r2SCAN molecular dynamics run on clean Pt(111), one impact of a neutral 6.8 eV Xe atom, incident at 30° from the normal, on a line that passes 1.27 Å from Pt at the top and 1.59 Å from Pt at the top, slab at 0 K, depths below the host's highest atom, negative above it (remark: one trajectory, not a mean) finished: kinetic energy of the slab (at 1.3 fs) = 0.00 eV, kinetic energy of the slab (at 24 fs) = 0.00 eV, kinetic energy of the slab (at 44.4 fs) = 0.00 eV, kinetic energy of the slab (at 65 fs) = 0.00 eV, kinetic energy of the slab (at 86.9 fs) = 0.11 eV, kinetic energy of the slab (at 103.1 fs) = 0.97 eV